DFT results

compound & space group & system & method & remark & result & experiment \\
\hline
KNaAl2Ge2 & P4mm & - & r²SCAN & without LO-TO splitting & highest-frequency Γ mode without LO–TO splitting 338 cm^-1 & - \\
CsWSO₆ & P312, no. 149 & - & PET-OMat-S (machine-learned potential) & without LO-TO splitting & highest-frequency Γ mode without LO–TO splitting 783 cm^-1 & - \\
ZrScTi₂Ni₈In₄ & I4/mmm, no. 139 & - & PET-OMat-S (machine-learned potential) & - & shear modulus (VRH average) 48.14 GPa; Hill-averaged Young's modulus 129.2 GPa; C11 171.4 GPa; C12 118.7 GPa; C13 117.7 GPa; C33 170.4 GPa & - \\
C2H8ClNOGe & P-1 & at 1.5 GPa & rev-vdW-DF2 & - & me* 1.14 m_0 & - \\
AuGaP₂Se₆ & P3̄1c, no. 163 & - & HSE06+D3 & - & atomic volume 23.8 A^3/atom & - \\
Sn2Pb11Si & R3m & - & PET-MAD-S 1.6 (machine-learned potential) & - & atomic volume 38.8 A^3/atom & - \\
TaNb₉ & P4/mmm, no. 123 & (001) biaxial strain, ε = +1% & GFN1-xTB (tight binding) & - & atomic volume 19.0 A^3/atom & - \\
MoCoSi₄ & R3̄m, no. 166 & - & r²SCAN & - & density of states N(E) averaged over approximately EF ± 0.4 eV 0.346 states/eV per atom & - \\
tungstia & Pbcn, no. 60 & (001) biaxial strain, ε = -3% & HSE06 & - & computed bandgap energy 2.80 eV & unstrained WO3 (P21/c): band gap 2.8 eV (approximate) \\
NbWSe4 & Cm & - & r2SCAN+rVV10 & - & density of states N(E) averaged over approximately EF ± 0.2 eV 0.445 states/eV per atom & - \\
CoNi₂Cu₅ & C2/m, no. 12 & - & AM05 & - & density of states N(E) averaged over approximately EF ± 0.2 eV 1.005 states/eV per atom; spin polarization near EF -64.36 %; max. atomic spin moment ms 1.612 μB & - \\
NiMo₇ & P4/mmm, no. 123 & - & MACE-MPA-0 (machine-learned potential) & without LO-TO splitting & highest-frequency Γ mode without LO–TO splitting 222 cm^-1 & - \\
Fe₅Cu₃ & R3̄m, no. 166 & - & PBEsol & - & computed bandgap energy 0.00 eV & - \\
RuPd₃Pt₂Si₃ & Amm2, no. 38 & - & PBEsol & - & minimum optical phonon frequency ω_min at the Γ point (imaginary modes negative) 53.37 cm^-1 & - \\
W₃MoO₁₂ & I4mm, no. 107 & - & HSE06 & - & computed bandgap energy 1.47 eV & - \\
NaPrRuH6 & P4/nmm & - & HSE06 & - & net magnetic moment μ 0.22 μB/atom & - \\
InTe & - & sheet & PBEsol & - & minimum optical phonon frequency ω_min at the Γ point (imaginary modes negative) 30.63 cm^-1 & - \\
In₃GaTeSe₂S & P2/m, no. 10 & - & HSE06+D3 & - & computed bandgap energy 1.19 eV & - \\
EuCuTeF & P4/nmm, no. 129 & - & vdW-DF2 & - & atomic volume 22.5 A^3/atom & - \\
BeCdZnSe₃ & Imm2, no. 44 & -3.6% [010] uniaxial strain, lateral dimensions fixed & HSE06 & - & computed bandgap energy 2.37 eV & - \\
HfTiS2Se2 & P2/m & on the lattice of HfZrS2Se2 & r2SCAN+D3(BJ) & - & computed Eg^dir 0.560 eV & - \\
Nb3TiC2N2 & P3m1 & - & PET-OMat-S (machine-learned potential) & - & shear modulus (VRH average) 131.7 GPa; Hill-averaged Young's modulus 340.7 GPa; C11 499.2 GPa; C12 171.8 GPa; C13 154.1 GPa; C33 520.5 GPa & - \\
Li₈TiSnO₈ & Amm2, no. 38 & - & HSE06 & - & heat of formation -2.23 eV per atom & - \\
CGa₄Cl₆O & R3m, no. 160 & external pressure of 1 GPa & HSE06+D3 & - & atomic volume 24.8 A^3/atom & - \\
Sc2CoSn & P4/mmm & - & PBEsol & without LO-TO splitting & highest-frequency Γ mode without LO–TO splitting 258 cm^-1 & - \\
LiLa₂AuO₂Se₂ & P4̄m2, no. 115 & - & RS-DDH & - & computed bandgap energy 2.25 eV & - \\
C₁₀H₉IN₂O & P1̄, no. 2 & - & r2SCAN+D3(BJ) & - & heat of formation -0.12 eV per atom & - \\
La5Ag4Sn & P4/mmm & - & LAK & - & density of states N(E) averaged over approximately EF ± 0.2 eV 0.977 states/eV per atom & - \\
MgLa₂CoCd & P4/mmm, no. 123 & - & PBEsol+DMFT & - & computed bandgap energy 0.00 eV & - \\
Ta2Ru4NiPt & P4/mmm & - & TM & - & density of states N(E) averaged over approximately EF ± 0.2 eV 0.818 states/eV per atom & - \\
Na₂SrBe₂F₈ & R3̄m, no. 166 & - & r²SCAN & - & me* 0.57 m_0 & - \\
Ca₂Ru₂Zn & Immm, no. 71 & - & HSE06 & - & atomic volume 20.8 A^3/atom & - \\